First-principles data

Compound & Case & Method & Remark & Result \\
\hline
interstitial hydrogen in amorphous indium hafnium oxide (In:Hf = 5:1) & 155-atom cell, configuration 4 & HSE06 (relaxed in HSE06) + transition-state theory with r²SCAN prefactors & a learned potential made the glass; the activation energy is too high, to judge by measurements on In-Ga-Zn oxides & activation energy of the defect's diffusivity (charge +1, 100 to 400 °C) 1.30 eV; log10 of the diffusivity's Arrhenius prefactor in cm²/s (charge +1, 100 to 400 °C) -1.0 \\
gaseous RuH2(CO)4 & name: tetracarbonyldihydridoruthenium & binary-encounter-Bethe (BEB) theory on G0W0 levels//ωB97X-D3(BJ) & not checked against measurements & total electron-impact ionization cross section at 70 eV 17.8 Å²; total electron-impact ionization cross section at 100 eV 18.0 Å²; total electron-impact ionization cross section at 200 eV 15.2 Å²; total electron-impact ionization cross section at 500 eV 9.40 Å²; total electron-impact ionization cross section at 1000 eV 5.82 Å² \\